Within OFR2, a neutral F interstitial in CrMn3S6 in R-3 (30-atom cell) is found to have a near-Fermi-level density of states (DOS, window half-width ≈ 0.4 eV) of 0.537 states/eV per atom, a degree of spin polarisation around EF of -19.50 %, a net spin magnetisation per cell of 15.4 μB and a largest local spin magnetic moment μ_spin of 2.846 μB.
Within r2SCAN+rVV10, a (10-10) slab of rhombohedral Ti2Pt3Cu3 in R32, No. 155 (6.1 Å film) is found to have an electron work function of 4.59 eV.
Within HSE12s, Mg2Sn3O8 in C2/m is found to have a calculated bandgap energy of 4.54 eV.
Within r2SCAN+SOC, Ti at the vanadium position (site 1 of 2) in trigonal Ta2NbV2N5 in P3m1, No. 156 (1 in 8) is found to have a near-Fermi-level density of states (DOS, window half-width ≈ 0.4 eV) of 0.245 states/eV per atom.